DFT results

| Crystal | Case | Method | Remark | ⁶⁷Zn quadrupole coupling C_Q (eQV_zz/h) [MHz] | Quadrupole asymmetry parameter η |
|---|---|---|---|---|---|
| amorphous InGaZnO4 of low density (5.24 g/cm³) | Zn atom (with a share of the trapped electrons; neighbours O at 1.95, 1.99 and 2.03 Å; nearest metal Ga at 2.47 Å; 1.5 Å from the defect) at an O vacancy holding one H (charge -1; as H on metal; the missing O was bonded to 2 Ga and 1 Zn; nearest metals Zn at 1.5 Å, Ga at 1.7 Å, Ga at 2.1 Å, In at 3.3 Å and In at 3.8 Å) | HSE06 on r2SCAN geometries | such values missed their lab check; a learned potential made the glass; metals trap two of the electrons, and in HSE06 such forms are almost never as stable as charge +1 | 9.3 | 0.69 |